First-principles data

Crystal; Symmetry; System; Method; Calculated smallest direct gap [eV]
Ga2Al2SbAs3; Cm, #8; -; HSE06@PBE; 1.196
YScInN3; Imm2, #44; -; PBE+SOC; 1.552
Ge2PBr; -; two-dimensional (2D) nanosheet, +2.4% uniaxial strain along a shortest lattice vector, other dimensions held; DFT (PBE); 1.139
GeTaVS6; -; two-dimensional (2D) nanosheet, on the lattice of SnTaVS6; DFT (PBEsol); 0.382
RbYOSe; Pmm2, #25; -; HSE06@PBE; 1.663
YAlBN3; P3m1, #156; on the lattice of InAlBN3; HSEsol; 3.311
Bi2S3; -; sheet, +1.5% uniaxial strain along a shortest lattice vector; HSE06@PBE; 2.018
AgBP2S6; -; two-dimensional (2D) nanosheet, +1.5% biaxial strain in its plane; PBE0@PBE; 2.998